DFT results

[r²SCAN] Ni4Ru in #87, C_i^{0}, 30-atom cell: largest atomic shift in the host crystal = 0.171 Å
[r²SCAN] Cl2H4O2V in #12, S_Cl, 1 in 10 (remark: not the ground state): substitution energy = 1.12 eV
[MACE-MPA-0 (machine-learned potential)] IrPd7 in #225, Ir_Pd^{0} (next to 12 Pd), 32-atom cell, Ir-rich: formation energy = 0.67 eV
[r²SCAN] dizirconium silicide in #189, (10-10) surface, 19.0 Å film: specific surface energy = 2.03 J m⁻²
[MN12-SX] Al21Pt8 in #88, Ni_Pt (10-fold site), 1 in 16: mean density of states in a window of roughly ±0.4 eV centred on EF = 0.168 states/eV per atom
[LDA] IrNi2Sc4 in #166, (0001) surface, 7.2 Å film: mean density of states in a window of roughly ±0.2 eV centred on EF = 0.663 states/eV per atom
[PBEsol] HfNi3Zn2 in #164, In_Zn (next to 3 Hf, 8 Ni and 3 Zn), 1 in 12: mean density of states in a window of roughly ±0.4 eV centred on EF = 0.594 states/eV per atom
[HSE06] CuGe3As4 in Pmn21: computed band gap = 0.00 eV
[PBEsol] S2SeY2 in #71, (010) surface, 10.7 Å film: valence band maximum below the vacuum level = 5.73 eV
[HSE06] S2SeY4 in #166, Br_S, 1 in 8: mean density of states in a window of roughly ±0.4 eV centred on EF = 0.461 states/eV per atom
[SevenNet-0 (machine-learned potential)] AsN2S2Y6 in #12: incompressibility = 78 GPa
[HSE06] Al2Mg6Sr in #123, Ca_Sr, 1 in 4: substitution energy = 0.27 eV